Computed values

## rock-salt ScBi
DFT-r2SCAN results
shear modulus μ: 36.4 GPa
E-modulus: 92 GPa

## K3NS2O6·H2O (P-1, No. 2)
DFT-r2SCAN results
shear modulus μ: 13 GPa
E-modulus: 34 GPa

## CdIn2GeN4 (I-42m, No. 121)
r2SCAN+rVV10 results
shear modulus μ: 62 GPa
E-modulus: 165 GPa

## Ba3Gd2O7 (barium gadolinium oxide) (I4/mmm, No. 139)
DFT-r2SCAN results
shear modulus μ: 49.3 GPa
E-modulus: 126 GPa

## Fe5Ni2 intermetallic (R-3m, No. 166)
DFT-r2SCAN results
shear modulus μ: 60 GPa
E-modulus: 162 GPa

## Th3P4-type La3Te4
DFT-PBEsol results
shear modulus μ: 29 GPa
E-modulus: 75 GPa

## Ca2IrIn8 intermetallic (P4/mmm, No. 123)
DFT-r2SCAN results
shear modulus μ: 33 GPa
E-modulus: 82 GPa

## PrVO3 (Pnma)
DFT-r2SCAN results
shear modulus μ: 86 GPa
E-modulus: 224 GPa

## Sr3As4 (Fdd2)
r2SCAN+rVV10 results
shear modulus μ: 26 GPa
E-modulus: 65 GPa

## NiRhAl2 (Fm-3m)
DFT-r2SCAN results
shear modulus μ: 40 GPa
E-modulus: 113 GPa

## orthorhombic CaCl2 (Pnnm)
DFT-r2SCAN results
shear modulus μ: 14 GPa
E-modulus: 34 GPa

## cubic K2LiAlF6 (Fm-3m, No. 225)
DFT-r2SCAN results
shear modulus μ: 32 GPa
E-modulus: 80 GPa

## ZrCuAl intermetallic (Imma, No. 74)
DFT-r2SCAN results
shear modulus μ: 82 GPa
E-modulus: 202 GPa

## Ag2CdSiTeS3 (Cm, No. 8)
DFT-r2SCAN results
shear modulus μ: 16 GPa
E-modulus: 44 GPa

## Nd3Ni2Al5 intermetallic (Immm, No. 71)
DFT-r2SCAN results
shear modulus μ: 42 GPa
E-modulus: 105 GPa

## MgBeSe2 (magnesium beryllium selenide) (Pna21, No. 33)
DFT-r2SCAN results
shear modulus μ: 29 GPa
E-modulus: 76 GPa

## tau-Sc2Ni21B6
DFT-r2SCAN results
shear modulus μ: 95 GPa
E-modulus: 251 GPa

## C4N4S3 (P21/m, No. 11)
r2SCAN+rVV10 results
shear modulus μ: 9 GPa
E-modulus: 22 GPa

## CuMn2(PO4)2 (P21/c, No. 14)
r2SCAN+U results
shear modulus μ: 37 GPa
E-modulus: 98 GPa

## CoIr (P-6m2)
DFT-r2SCAN results
shear modulus μ: 147 GPa
E-modulus: 376 GPa

## YCu intermetallic (Cmcm, No. 63)
DFT-r2SCAN results
shear modulus μ: 16.4 GPa
E-modulus: 46 GPa

## popovite (Cu5O2(AsO4)2)
r2SCAN+U results
shear modulus μ: 45 GPa
E-modulus: 115 GPa

## FeCo6 intermetallic (R-3, No. 148)
DFT-r2SCAN results
shear modulus μ: 82 GPa
E-modulus: 218 GPa

## MnCo2Ga3 (P4/mmm)
DFT-r2SCAN results
shear modulus μ: 64 GPa
E-modulus: 164 GPa

## Hg3In2Te6 (mercury indium telluride) (C2, No. 5)
DFT-r2SCAN results
shear modulus μ: 13 GPa
E-modulus: 34 GPa

## AcSb (actinium antimonide) (Fm-3m, No. 225)
DFT-r2SCAN results
shear modulus μ: 31.8 GPa
E-modulus: 79 GPa

## TaNi (R-3m)
DFT-r2SCAN results
shear modulus μ: 108 GPa
E-modulus: 281 GPa

## δ′-SrSiO3
DFT-r2SCAN results
shear modulus μ: 45 GPa
E-modulus: 115 GPa

## RbCaBr3 (rubidium calcium bromide) (Pnma, No. 62)
DFT-r2SCAN results
shear modulus μ: 9 GPa
E-modulus: 22 GPa

## La2Ni4GeP3 (P4mm, No. 99)
DFT-r2SCAN results
shear modulus μ: 67 GPa
E-modulus: 166 GPa

## Fe2WO6 (iron tungsten oxide) (P42/mnm, No. 136)
r2SCAN+U results
shear modulus μ: 101.3 GPa
E-modulus: 262 GPa

## BaSr7MnTi7O24 (R3m, No. 160)
DFT-r2SCAN results
shear modulus μ: 101 GPa
E-modulus: 250 GPa